Simulation summary

Calculations on a (110) slab of Ti-V-Cr compound TiV2Cr (No. 123) (8.3 Å film) with LDA yield an E_vac − E_F of 4.69 eV.

Calculations on a neutral vacant O site (site 2 of 2) in SrCaCr2O8 (strontium calcium chromium oxide) (No. 119) (36-atom cell, from the pure elements) with HSE06 yield a defect formation energy of 2.87 eV.

With r2SCAN, we obtain for GaAl4PAs4 (Cm) a cell volume per atom of 22.4 Å³ per atom.

With r2SCAN, we obtain for a (100) slab of BaAg4Sb2 (barium silver antimonide) (No. 136) (12.7 Å film) a γ_surf of 0.54 J/m^2.

With PBEsol, we obtain for a neutral native N interstitial in Ti8N4O (No. 115) (26-atom cell, from the pure elements) a defect formation energy of -3.75 eV.

With BEEF-vdW, we obtain for Y5P4Sb (No. 166) an electronic DOS in a window of about ±0.4 eV centered on the Fermi energy of 0.166 states/eV per atom.

Calculations on WMo2Se3Te3 (No. 8) with vdW-DF-cx yield a directional harmonic mean hole mass ⟨1/m_h*⟩⁻¹ of 1.198 m_0.

Calculations on a neutral vacant Bi site in SrBi2Al2O7 (strontium bismuth aluminum oxide) (No. 155) (48-atom cell, from the pure elements) with PBEsol yield a defect formation energy of 7.93 eV.

With LAK, we obtain for Ba2ZrTiO6 (barium zirconium titanium oxide) (No. 225) a formation energy from the elements of -3.56 eV per atom.

Calculations on gadolinium niobate (No. 13) with BEEF-vdW yield a magnetic moment of 1.17 μB/atom.

Calculations on a (010) thin film of K2NaGaAs2 (potassium sodium gallium arsenide) (about 7 Å thick, with Rb for the outermost K) with PBEsol yield an IP of 1.93 eV.

Calculations on a neutral Zn vacancy (site 1 of 5) in CdZn5S5Te (P3m1) (36-atom cell, from the pure elements) with HSE06 (remark: doubtful: it includes the strain energy of another functional's geometry) yield a defect formation energy of 4.55 eV.

Calculations on a (110) slab of Ir-Ni-Cu compound IrNiCu2 (No. 99) (5.5 Å film) with HSE06 yield an E_vac − E_F of 4.72 eV.

Calculations on a neutral vacant Al site in Au-Cu-Al compound AuCuAl (No. 40) (36-atom cell) with EV93 yield an electronic DOS in a window of about ±0.4 eV centered on the Fermi energy of 0.288 states/eV per atom.

Calculations on a plutonium trichloride(0001) slab (No. 176) (8.3 Å film) with PBEsol+U+SOC (remark: doubtful: it includes the strain energy of another functional's geometry) yield a γ_surf of 0.28 J/m^2.

Calculations on the V-Mn-Fe compound V5MnFe4 (No. 123) with r2SCAN (remark: doubtful) yield a cell volume per atom of 12.9 Å³ per atom.